Ba2FeS4 [P-1] was studied in r2SCAN+rVV10, where its E_form equals -1.67 eV per atom.